Crystal	Symmetry	Functional	B0 [GPa]
GaNi4V	C2/m	r2SCAN	210
Al2SrAs2O7	R32	r2SCAN	72
Zn3Pd4Sc2	C2/m	r2SCAN	132
Heusler Zn2AuAg	-	r2SCAN	124
Zn3MoHf4	P4/mmm	r2SCAN	129
palladium silicide (Pd2Si)	R-3m	r2SCAN	161
BiCsP2S6	P2_1	r²SCAN+rVV10	19
Sn2Sr5P6	Pbam	r²SCAN+rVV10	50